Q: What does GFN1-xTB (tight binding) give for diamond-cubic germanium?
A: The relative energy ΔE vs. the lonsdaleite-type polymorph is -6.05 meV/atom.

Q: What does r²SCAN give for diamond cubic silicon?
A: The relative energy ΔE vs. the lonsdaleite-type polymorph is -13.08 meV/atom.